* BiSbTe3 [P2/m, no. 10], point defect Zr_Bi, an ordered alloy: HSE distance from the Zr atom to its nearest neighbour, Te (charge +1) 2.92 Å, displacement of the Zr atom from the lattice site (charge +1) 0.22 Å
* α-molybdenum ditelluride, point defect Zr_Mo: HSE distance from the Zr atom to its nearest neighbour, Te (charge 0) 2.81 Å, displacement of the Zr atom from the lattice site (charge 0) 0.04 Å, distance from the Zr atom to its nearest neighbour, Te (charge -1) 2.81 Å, displacement of the Zr atom from the lattice site (charge -1) 0.05 Å
* α-germanium telluride [R3m, no. 160], point defect Zr_Ge: r2SCAN+rVV10 distance from the Zr atom to its nearest neighbour, Te (charge +2) 2.93 Å, displacement of the Zr atom from the lattice site (charge +2) 0.43 Å, distance from the Zr atom to its nearest neighbour, Te (charge +1) 2.79 Å, displacement of the Zr atom from the lattice site (charge +1) 2.70 Å, distance from the Zr atom to its nearest neighbour, Ge (charge 0) 2.78 Å, displacement of the Zr atom from the lattice site (charge 0) 2.76 Å